Simulation summary

r2SCAN run on Y4GeSe3 (space group P2/c) finished: ⟨d⟩ from the Y site to its 6 NNs = 2.905 angstrom